Simulation summary

DFT (r2SCAN) run on MoAl12 [Im-3, cubic] finished: volume = 16 Å³/atom